Calculated properties

| Compound | Space group | System | Functional | Remark | Result |
|---|---|---|---|---|---|
| Cr5Ge3C | P6_3/mcm | -2.4% uniaxial strain parallel to [0001] | r2SCAN meta-GGA | - | density of states within about 0.4 eV of the Fermi level 0.669 states/eV per atom; spin polarisation near the Fermi level 23.66 %; largest spin moment on one atom 2.179 μB |
| Sn2Y | Cmcm | +2.4% equibiaxial strain in (001) | DFT-LDA | - | volume 25.6 Å³ per atom |
| ScSiIO6 | P312 | - | mBJ | - | calculated smallest direct gap 2.164 eV |
| ordered La4PTe2Se0.5S0.5 | C2/m | - | DFT (PBEsol) | without LO-TO splitting | highest zone-center phonon 265 cm⁻¹ |